First-principles data

Formula, Method, Remark, VBO (film − the substrate) [eV], CBO (film − the substrate) [eV]
R-3m KTbS2(10-14) on I4/mmm Cs2HgO2(110), r2SCAN+rVV10 with HSE06 band edges, 4f levels left out, 1.30, 1.03
film of P3₁21 BaZnO₂(01-12) on F-43m InP(110), r2SCAN+rVV10 with HSE06 band edges, -, -1.21, 1.38
film of Fd-3m Si(100) on Fm-3m MgO(100), r2SCAN+rVV10 with HSE06 band edges, -, 3.17, -2.41
P3121 AlPO4(10-10) on R-3m RbLuS2(10-14), r2SCAN+rVV10 with HSE06 band edges, -, -2.93, 1.68
film of F-43m CdS(110) on Cmcm CaPtO₃(110), r2SCAN+rVV10 with HSE06 band edges, -, -0.843, -1.84
film of P6₃/mmc CuAlO₂(10-10) on I4/mmm Sr₂TiO₄(001), r2SCAN+rVV10 with HSE06 band edges, -, -0.789, -0.820
film of F-43m BP(100) on R-3m AgScO₂(01-12), r2SCAN+rVV10 with HSE06 band edges, -, 2.25, 0.675
Pa-3 RuTe2(110) on P42/mnm TiO2(110), r2SCAN+rVV10 with HSE06 band edges, -, 2.28, -0.397
Fm-3m KH(100) on F-43m GaAs(100), r2SCAN+rVV10 with HSE06 band edges, -, -2.13, 1.07
R-3m CsICl2(01-12) on Fd-3m Si(110), r2SCAN+rVV10 with HSE06 band edges, -, 0.126, 2.22
film of P-3m1 SnSe₂(0001) on P6₃/mmc MoSe₂(0001), r2SCAN+rVV10 with HSE06 band edges, -, -0.862, -0.995
film of I-42d AgInS₂(110) on P4mm BaTiO₃(110), r2SCAN+rVV10 with HSE06 band edges, -, 1.79, -0.0439